formula, space group, method, net magnetic moment [μB per atom]
orthorhombic KLaNiN2, Pnma, r2SCAN, 0.0